Compound & Space group & System & Functional & low-frequency dielectric constant used as input to AMSET & Effective polar-optical-phonon (POP) energy [meV] \\
\hline
TmTh2Pt2AgSn3 & P3m1 & temperature: 300, carriers: holes, doping: 19 & phonons at Γ and the response to a field (r2SCAN+rVV10) & 24.6 & 16 \\
Ag2Al2Te3S & C2 & - & phonons at Γ and the response to a field (r2SCAN+rVV10) & 9.2 & 29 \\
Sn17Ge6 & I-43m & temperature: 300, bands: hse06, carriers: holes, doping: 19 & phonons at Γ and the response to a field (r2SCAN) & 16.6 & 18 \\
CdP & Pbca & temperature: 900, bands: hse06, carriers: electrons, doping: 19 & phonons at Γ and the response to a field (r2SCAN+rVV10) & 22.0 & 19 \\